Q: What does DFT-r2SCAN give for Cs2AgCoI6 (P-3m1) (remark: doubtful)?
A: The hole effective mass (harmonic mean over directions) is 2.087 m_0.